According to DFT-PBEsol, ScCo2 (Fd-3m) has an elastic tensor component C44 of 70.15 GPa, a largest local spin magnetic moment μ_spin of 0.841 μ_B, a Voigt-Reuss-Hill Poisson ratio ν_VRH of 0.227, a longitudinal wave velocity of the polycrystalline aggregate of 5.015 km s⁻¹, an aggregate shear-wave velocity V_S of 2.979 km s⁻¹ and a Debye temperature Θ_D from the average sound velocity of 418.2 K. Experimentally, it has a Debye temperature of 457 K (MgCu2 type, calorimetric, extrapolated to 0 K). At the SevenNet-0 (machine-learned potential) level, Zn2HfPbO6 (R3) shows an elastic tensor component C44 of 46.01 GPa. At the GFN1-xTB (tight binding) level, Ge3C5 (P-43m) shows an elastic tensor component C44 of 165.0 GPa. According to PET-MAD-S 1.6 (machine-learned potential), ZnHgSeTe (P3m1) has an elastic tensor component C44 of 16.46 GPa, a Voigt-Reuss-Hill Poisson ratio ν_VRH of 0.318, a longitudinal wave velocity of the polycrystalline aggregate of 3.287 km s⁻¹, an aggregate shear-wave velocity V_S of 1.697 km s⁻¹ and a Debye temperature Θ_D from the average sound velocity of 184.1 K. According to GFN1-xTB (tight binding), GaIn2P2As (I-4m2) has an elastic tensor component C44 of 26.47 GPa, a Voigt-Reuss-Hill Poisson ratio ν_VRH of 0.339, a Vickers hardness (empirical model) of 3.595 GPa, a longitudinal wave velocity of the polycrystalline aggregate of 4.519 km s⁻¹, an aggregate shear-wave velocity V_S of 2.228 km s⁻¹ and a Debye temperature Θ_D from the average sound velocity of 254.1 K. At the SevenNet-0+D3(BJ) (machine-learned potential) level, the indium gallium aluminum oxide In2GaAlO6 (R3) shows an elastic tensor component C44 of 65.89 GPa, a Voigt-Reuss-Hill Poisson ratio ν_VRH of 0.327, a longitudinal wave velocity of the polycrystalline aggregate of 6.629 km s⁻¹, an aggregate shear-wave velocity V_S of 3.361 km s⁻¹ and a Debye temperature Θ_D from the average sound velocity of 503.3 K. At the GFN1-xTB (tight binding) level, Al2In5P4As3 (R3m) shows an elastic tensor component C44 of 16.66 GPa. At the PET-OMat-S (machine-learned potential) level, the Fe-Pd-Ni compound FePdNi2 (P4/mmm) shows an elastic tensor component C44 of 118.1 GPa, a Voigt-Reuss-Hill Poisson ratio ν_VRH of 0.286, a longitudinal wave velocity of the polycrystalline aggregate of 5.437 km s⁻¹, an aggregate shear-wave velocity V_S of 2.978 km s⁻¹ and a Debye temperature Θ_D from the average sound velocity of 428.3 K. At the DFT-PBEsol level, In2CuSbS2 (I-4m2) shows an elastic tensor component C44 of 24.84 GPa, a Voigt-Reuss-Hill Poisson ratio ν_VRH of 0.350, a longitudinal wave velocity of the polycrystalline aggregate of 4.016 km s⁻¹, an aggregate shear-wave velocity V_S of 1.927 km s⁻¹ and a Debye temperature Θ_D from the average sound velocity of 220.8 K. At the MACE-MPA-0 (machine-learned potential) level, K2La2Si3O10 (I4/mmm) shows an elastic tensor component C44 of 55.06 GPa, a Voigt-Reuss-Hill Poisson ratio ν_VRH of 0.245, a longitudinal wave velocity of the polycrystalline aggregate of 6.655 km s⁻¹, an aggregate shear-wave velocity V_S of 3.869 km s⁻¹ and a Debye temperature Θ_D from the average sound velocity of 559.0 K. According to PET-MAD-S 1.6 (machine-learned potential), the barium strontium fluoride BaSrF4 (R-3m) has an elastic tensor component C44 of 32.07 GPa, a Voigt-Reuss-Hill Poisson ratio ν_VRH of 0.298, a longitudinal wave velocity of the polycrystalline aggregate of 4.812 km s⁻¹, an aggregate shear-wave velocity V_S of 2.579 km s⁻¹ and a Debye temperature Θ_D from the average sound velocity of 327.3 K. According to DFT-PBE, B2 YMg has an elastic tensor component C44 of 38.85 GPa, a Voigt-Reuss-Hill Poisson ratio ν_VRH of 0.283, a longitudinal wave velocity of the polycrystalline aggregate of 4.526 km s⁻¹, an aggregate shear-wave velocity V_S of 2.491 km s⁻¹ and a Debye temperature Θ_D from the average sound velocity of 274.0 K. Experiment gives YMg (Pm-3m) a C44 of 39 GPa. At the MACE-MPA-0 (machine-learned potential) level, the Co-Pt-Ni compound CoPtNi (P3m1) shows an elastic tensor component C44 of 87.91 GPa, a Voigt-Reuss-Hill Poisson ratio ν_VRH of 0.301, a longitudinal wave velocity of the polycrystalline aggregate of 5.109 km s⁻¹, an aggregate shear-wave velocity V_S of 2.726 km s⁻¹ and a Debye temperature Θ_D from the average sound velocity of 386.1 K. According to PET-OMat-S (machine-learned potential), Sn2Si6CGe7 (P3m1) has an elastic tensor component C44 of 25.72 GPa. At the PET-OMat-S (machine-learned potential) level, ZrSiS (P4/nmm) shows an elastic tensor component C44 of 87.94 GPa, a Voigt-Reuss-Hill Poisson ratio ν_VRH of 0.214, a longitudinal wave velocity of the polycrystalline aggregate of 7.179 km s⁻¹, an aggregate shear-wave velocity V_S of 4.331 km s⁻¹ and a Debye temperature Θ_D from the average sound velocity of 553.1 K. According to MACE-MPA-0 (machine-learned potential), the Hf-V-Ni compound Hf2VNi (P4/mmm) has an elastic tensor component C44 of 44.60 GPa, a Voigt-Reuss-Hill Poisson ratio ν_VRH of 0.314, a longitudinal wave velocity of the polycrystalline aggregate of 3.987 km s⁻¹, an aggregate shear-wave velocity V_S of 2.077 km s⁻¹ and a Debye temperature Θ_D from the average sound velocity of 268.9 K.